Calculations on a substrate-free Hf0.5Zr0.5O2 film with a thickness of 5 cation layers, cut parallel to the (111) plane of the polar Pca21 crystal (P ∥ c, alternating Hf/Zr planes, 4 O_ads (peroxo) per face per 45 Å²) with r2SCAN+rVV10 (remark: not checked against measurements) yield a mean bond length of peroxide O bound to 3 cations (at the polarization's positive face) of 2.26 Å and a mean Bader charge of peroxide O bound to 3 cations (at the polarization's positive face) of -0.71 e. With rev-vdW-DF2, we obtain for the decomposition of chemisorbed or physisorbed CH3CH2CH3 to surface-bound CH3CHCH3 and H on Co/Si-terminated CoSi(100) (remark: not checked against measurements) an energy of reaction with all species adsorbed separately of 0.23 eV. With HISS, we obtain for Cl on C's site in 4H-SiC in P63mc (on the hexagonal site of C, net spin 0 μB at charge +3 and 1 μB at charge +2, in a metastable form at charge +3) (remark: other motions may carry the capture; the carrier moves to other atoms on the way, and a lower barrier may exist; such barriers missed their lab check, and real ones can be far lower) a Marcus electron-capture barrier, q = +3 of 0.38 eV. Calculations on single rhenium atom on free-standing graphene with a divacancy whose 4 rim carbons each carry one H with rev-vdW-DF2 on r2SCAN+rVV10 geometries (remark: the same calculation in r2SCAN+rVV10 missed its lab check; the highest hop lies on one face, not in the crossing) yield an energy of the penetration transition state referenced to the adatom on the pristine sheet of -0.26 eV. Calculations on an In atom (in C2H6In; bonded to 2 C, and to 2 N of the surface) of reacted InMe3 (split into C2H6In (on N) and CH3 (on Si)) on amorphous Si3N4 with 4.3 NH2 and 4.3 NH per nm² (coverage 0.86 per nm²) with PBEsol ΔSCF on r2SCAN+rVV10 geometries (remark: its lab check passed, but had no case like this; one small patch, and a learned potential made the glass; the surface is metastable, as it has a lower form; its calibration, in a metal, may not carry over; other products may be lower) yield an EB(In 3d5/2) (adsorbate-free surface E_vac = 0, calibrated to one experimental line) of 448.97 eV. Calculations on solid Al(C4H14BN2)2H (C4H14BN2 has SMILES CN(C)[BH2-]N(C)C) (molecular crystal, space group Pnn2, 2 formula units per primitive cell, an ordered model of a disordered crystal) with rev-vdW-DF2 (remark: this method missed its lab check on differences between like compounds; this functional's sublimation energies depend on the pseudopotentials) yield an electronic energy change on sublimation (no vibrational terms) of 110.1 kJ/mol, a heat of sublimation at 298 K of 106.6 kJ/mol, a crystal dissociation energy into unrelaxed monomers of 112.1 kJ/mol and an energy of the gas-phase optimised molecule relative to the isolated molecule in its crystal conformation of -2.0 kJ/mol. Calculations on Pca2₁ HfO2 with Al on 12.5% and Nb on 12.5% of the cation sites (zero stress, one Hf24Al4Nb4O64 SQS supercell, coherent switching, oxygen moving across the cation planes, Pbcm pathway) with GGA-PBEsol (remark: the same calculation in r2SCAN+rVV10 missed its lab check; real films switch at far lower fields) yield an Ec (intrinsic, max. path slope, forward) of 16.5 MV/cm and an intrinsic switching field from the maximum slope of the energy path, backward of 15.2 MV/cm. Calculations on an O atom (bonded to 2 Ga and 1 Zn; 2.93 Å from the defect) at an O vacancy holding two H (charge 0; as two H on metals; the missing O was bonded to 3 Ga; nearest metals Ga at 1.8 Å, Ga at 2.0 Å, Ga at 2.4 Å, Ga at 2.8 Å and Zn at 3.2 Å) in amorphous InGaZnO_x (In/Ga/Zn molar ratio 1/4/1) with r²SCAN (remark: not checked against measurements; a learned potential made the glass; with the core hole its sign may differ) yield a ΔEB(O 1s, initial state) with respect to the pristine-film O average of 0.09 eV and a defect-induced initial-state shift in the O 1s binding energy of the same atom of -0.08 eV. With RPBE-D3//r2SCAN+rVV10, we obtain for H2 adsorbed on hydroxylated anatase TiO2(001), with 4.7 terminal OH per nm² (coverage 0.78 per nm², intact) (remark: not checked against measurements; the real surface's reconstruction is left out) an adsorbate binding energy Eb (more negative = stronger binding) of -0.11 eV. Calculations on the reaction OH* + aniline → NHPh* + H2O (surface group's replacement) on hydroxylated MgO(111), with 13.1 bridging OH per nm² (0.91 nm² cell) with r2SCAN+rVV10 (remark: the product isn't quite the equation's) yield a bond distance of the new Mg-N bond in the product state of 2.25 Å. Calculations on oxygen vacancy in amorphous indium–gallium oxide (In:Ga atomic ratio 1:2) (180-atom supercell, sample 5, EF at the CBM, referenced to ½O2) with HSE (remark: a learned potential made the glass; not checked against measurements) yield a formation energy at the most stable site in charge state +2 of 2.44 eV and a formation energy at the most stable site in charge state 0 of 2.73 eV. With DFT-LDA, we obtain for a 4-layer stack of WSe2 in AbA BcB CaC AcA stacking (sites lettered from the bottom, anions in capitals) (remark: not checked against measurements) a mean electrostatic potential at the atomic positions in layer 2 referenced to that in layer 1 (bottom layer counted first) of -52.0 mV, a mean electrostatic potential at the atomic positions in layer 3 referenced to that in layer 2 (bottom layer counted first) of -64.1 mV and a mean electrostatic potential at the atomic positions in layer 4 referenced to that in layer 3 (bottom layer counted first) of -14.5 mV. With r2SCAN ΔSCF, we obtain for an O atom (neighbours Ga at 1.84 Å (which has 3 O), Zn at 1.94 Å (4 O), Zn at 1.95 Å (4 O), Zn at 2.36 Å (5 O); 3.33 Å from the defect) at an O vacancy (charge 0; the missing O was bonded to 2 Ga and 3 Zn; nearest metals Zn at 1.7 Å, Ga at 1.7 Å, Ga at 2.3 Å, Zn at 2.4 Å and Zn at 2.5 Å) in InGaZnO4 (amorphous, low density, 5.53 g/cm³) (remark: not checked against measurements; a learned potential made the glass) an EB(O 1s) − ⟨EB(O 1s, defect-free film)⟩ of -0.44 eV. With harmonic transition-state theory on optB88-vdW//rev-vdW-DF2, we obtain for the reaction CH2CCH2* → CH2CCH* + H* on Ru(0001) (remark: the same calculation in rev-vdW-DF2 missed its lab check on barriers) a log10(k1/s⁻¹), forward step, T = 200 °C of 9.1, a log10(k1/s⁻¹), forward step, T = 300 °C of 9.8, a log10(k1/s⁻¹), forward step, T = 400 °C of 10.3, a log10 of the reverse reaction rate per site in s⁻¹ at unit coverages and 300 °C of 5.5 and a common logarithm of the reaction probability per molecule striking the surface from the gas at 300 °C of 0.0. With scalar-relativistic MP2, we obtain for the Sr + Ag system (two neutral atoms in free space) (lowest-energy state found, zero impact parameter, as a function of c.m. collision energy) (remark: not checked against measurements) a minimum approach distance at an energy of 1 eV of 2.140 Å, a minimum approach distance at an energy of 3 eV of 1.970 Å, a minimum approach distance at an energy of 10 eV of 1.705 Å, a minimum approach distance at an energy of 30 eV of 1.442 Å, a minimum approach distance at an energy of 100 eV of 1.155 Å and a minimum approach distance at an energy of 300 eV of 0.918 Å. Calculations on the SiCl3CH3* fragmentation step giving CH3* + SiCl3* on an W(110) slab with optB88-vdW//rev-vdW-DF2 (remark: not checked against measurements) yield an energy of reaction with all species adsorbed separately of -1.49 eV. With optB88-vdW//rev-vdW-DF2, we obtain for the reaction Mo((CH3)3CN)2Cl2(g) + 1/2 N2H4(g) → Mo(s) + 2 CH3C(CH2)CH3(g) + H2(g) + 3/2 N2(g) + 2 HCl(g) (remark: this method missed its lab check, putting depositions too far uphill) an E_elec(products) − E_elec(reactants) of 2.94 eV, a ΔrG at 200 °C, pi = 1 bar for every gas of -1.16 eV, a ΔrG at 300 °C, pi = 1 bar for every gas of -1.88 eV and a ΔrG at 400 °C, pi = 1 bar for every gas of -2.60 eV. Calculations on the gas-phase dissociative electron attachment e⁻ + TeEtCl → TeCl⁻ + C2H5 with PBE0-D3(BJ)//ωB97X-D3(BJ) (remark: not checked against measurements) yield a thermochemical threshold Eth(0 K) of -0.12 eV. With a collision-limit estimate on r2SCAN-D4//PBE0-D3(BJ), we obtain for the gas-phase reaction Si(OMe)3(OEt) → Si(OMe)3 + OEt (remark: not checked against measurements) an upper bound on log10(k∞/s⁻¹) at 200 °C of -32.8, an upper bound on log10(k∞/s⁻¹) at 300 °C of -23.5 and an upper bound on log10(k∞/s⁻¹) at 400 °C of -17.0. With HSE06-D3(BJ) on r2SCAN+rVV10 geometries, we obtain for a stack of α-In2Se3-type Ga2Se3 (fourfold side down), α-In2Se3-type Ga2Se3 (fourfold side down) and α-In2Se3-type Ga2Se3 (fourfold side up) (bottom to top) in AbBcA BcCaB CbAaC stacking (registry given bottom first, anions in caps) (remark: not checked against measurements) a Δφ (electrostatic potential in vacuum, above minus below) of -1238.8 mV and an out-of-plane polarization P_2D (positive upward) of -10.969 pC/m. With r2SCAN-D4/SMD//B3LYP-D4, we obtain for the aqueous cleavage of the Ge-O bond of Ge(GeH3)3-OGeH3 (a cluster model of germanium's native oxide) by OH⁻ (explicit solvation by 3 further H2O, 1 mol dm⁻³ etchant, by an associative mechanism) (remark: this method missed its lab check; rough, as its top isn't a saddle) an overall free-energy barrier ΔG‡ (25 °C, largest climb from the reactants or any earlier minimum) of 34.1 kJ/mol and a log₁₀(k_TST/s⁻¹) per bond (25 °C, [etchant] = 1 M) of 6.8. Calculations on the gas-phase dissociative ionization e⁻ + LaCl3(NHMe2) → LaCl2(NHMe2)⁺ + Cl + 2 e⁻ with PBE0-D3(BJ)//ωB97X-D3(BJ) (remark: not checked against measurements) yield a thermochemical threshold Eth(0 K) of 10.59 eV. Calculations on Fe (elemental iron) in Im-3m (tensile axis ∥ [111], all other σij = 0) with GGA-PBEsol yield a total magnetic moment of the 1-atom cell at a tensile strain of 0% of 2.1 μB, a total magnetic moment of the 1-atom cell at a tensile strain of 1% of 2.11 μB, a total magnetic moment of the 1-atom cell at a tensile strain of 2.5% of 2.12 μB, a total magnetic moment of the 1-atom cell at a tensile strain of 5% of 2.16 μB, a total magnetic moment of the 1-atom cell at a tensile strain of 7.5% of 2.2 μB and a total magnetic moment of the 1-atom cell at a tensile strain of 10% of 2.23 μB. With transition-state theory on optB88-vdW//r2SCAN+rVV10, we obtain for tetrakis(dimethylamido)hafnium adsorbed on a full inhibitor layer of 3-hexyne (bound by hexyne → C6H9* + ½ H2; 3.0 per nm²) on bare platinum(111) (1.67 nm² of surface per supercell) (remark: not checked against measurements; with estimated vibrations) a kB T² d ln k_des/dT for molecular desorption at 250 °C of 0.84 eV, a log10[k_des,mol (s⁻¹)] at 150 °C of 9.0, a log10[k_des,mol (s⁻¹)] at 250 °C of 11.0 and a log10[k_des,mol (s⁻¹)] at 350 °C of 12.3.